Task: estimate the r2SCAN+rVV10 result for F2NSc2 (No. 164).
Answer: energy width ΔE of the transparent range above the lowest plasmon resonance 0.11 eV, width of the photon-energy range with indefinite permittivity 1.80 eV, CIE 1976 a,b chroma 32, L* 61, color coordinate a* 31 and b* value 7